First-principles data

| formula | space group | system | experiment | functional | remark | result |
|---|---|---|---|---|---|---|
| TiNbGaAl | Pmmm | +2% biaxial strain in the (100) plane, other dimensions held | - | r²SCAN+SOC | - | average DOS within approximately ±0.2 eV of the Fermi level 0.541 states/eV per atom; average Fermi velocity 4.954 10⁵ m/s; elastic strain energy 11.63 meV per atom; half-trace of the in-plane stress tensor (compression negative) 5.488 GPa |
| Cd3STe2 | Imm2, orthorhombic | biaxial ε∥ = -3%, (001) plane | - | AM05 | without LO-TO splitting | highest Γ-point phonon frequency 280 cm^-1 |
| BiGaS2 | P2/c, monoclinic | - | - | r2SCAN | - | formation energy per atom -0.53 eV per atom |
| ordered InP0.5As0.25Sb0.25 | P3m1, trigonal | - | - | r2SCAN | - | lowest Γ-point phonon frequency excluding acoustic modes (imaginary reported as negative) 32.00 cm^-1 |
| CdCu2GeSe3Te | Cm, monoclinic | +1% strain applied along the [010] axis | - | GW (G0W0 from r²SCAN) | - | calculated direct band gap 0.281 eV |
| Ba2OsBiO6 | R-3 | - | - | SOGGA | not the ground state | maximum local spin moment 1.976 μB |
| ordered YSc0.5In0.5N2 | I4/mmm, tetragonal | at a pressure of 6 GPa | - | r2SCAN | - | atomic volume 13.0 Å³/atom |
| O6SnTiZn2 | R3, rhombohedral | - | - | HSE06 | - | mass density 5.990 g/cm3; mean NN distance 1.957 Å; unit-cell edge length a 5.188 Å; lattice constant c 14.03 Å; mean distance d_avg of the 6 nearest atoms from the Ti site 1.980 Å |
| ordered Hg0.4Zn0.6Se0.8Te0.2 | R3m, rhombohedral | at a pressure of 6 GPa | - | Stillinger-Weber (force field) | without LO-TO splitting | highest Γ-point phonon frequency 342 cm^-1 |
| BrCs2FrI2 | Cm, monoclinic | - | - | PET-MAD-S 1.6 (machine-learned potential) | - | lowest Γ-point phonon frequency excluding acoustic modes (imaginary reported as negative) 22.35 cm^-1 |
| CSi3Ti4 | Pm-3m, cubic | - | - | HSE06 | - | average DOS within approximately ±0.4 eV of the Fermi level 0.177 states/eV per atom; VRH shear modulus G 64.75 GPa; E_Hill 168.9 GPa; Γ-point frequency of the computational cell's topmost phonon branch 479.9 cm^-1; Hill-averaged Poisson ratio 0.304; longitudinal wave velocity of the polycrystalline aggregate 7.516 km/s |
| ScRuNiIn | F-43m | - | - | BLYP | without LO-TO splitting | highest Γ-point phonon frequency 204 cm^-1 |
| HfCu2In | Fm-3m | - | - | rMS-RPBEl | - | average DOS within approximately ±0.2 eV of the Fermi level 0.317 states/eV per atom; average Fermi velocity 7.466 10⁵ m/s |
| MgO3Si ilmenite | - | - | MgO3Si (enstatite, Pbca): band gap 8.8 eV (300 K, normal-incidence specular reflectance) | HSE06 | - | calculated band gap 8.14 eV |
| ordered K0.5Li2.5Bi | P3m1, trigonal | - | - | r2SCAN | - | atomic volume 26.3 Å³/atom |
| AgGeInSe4 | I-4, tetragonal | +1.5% strain along [001], no Poisson relaxation | - | DD-r²SCANH | - | calculated direct band gap 2.112 eV |
| BeCuP | F-43m, cubic | - | - | PBEsol+D3(BJ) | - | hole effective mass mh* harmonically averaged over directions 0.264 m₀; VRH shear modulus G 49.53 GPa; E_Hill 132.8 GPa; single-crystal elastic constant C11 194.0 GPa; single-crystal elastic constant C12 110.8 GPa |
| AgAlF6K | C2, monoclinic | - | - | optB88-vdW | doubtful: it includes the strain energy of another functional's geometry | formation energy per atom -2.76 eV per atom |
| half-Heusler AsIrTi | - | - | - | HSE06 | - | calculated direct band gap 1.654 eV; hole effective mass mh* harmonically averaged over directions 0.423 m₀ |
| Ca3N2 | P-3m1, trigonal | biaxial ε∥ = +1.2%, (10-10) plane | - | HSE06 | without LO-TO splitting | highest Γ-point phonon frequency 427 cm^-1 |
| Na2HgGeSSe3 | Cm | - | - | r2SCAN | - | mass density 4.741 g/cm3; mean NN distance 2.479 Å; unit-cell edge length a 7.808 Å; lattice parameter b 8.166 Å; lattice constant c 6.871 Å; angle β between the conventional lattice vectors a and c 109.8 ° |
| HfO3Sn | R3m, rhombohedral | biaxial ε∥ = -4.5%, (0001) plane | - | LAK | - | calculated direct band gap 3.277 eV |
| CaCo3Cu3La3Li2 | C2, monoclinic | - | - | PET-OMat-S (machine-learned potential) | - | formation energy per atom 0.02 eV per atom |
| ordered Mo0.75W0.25O3 | P1, triclinic | - | - | LDA | - | formation energy per atom -2.44 eV per atom |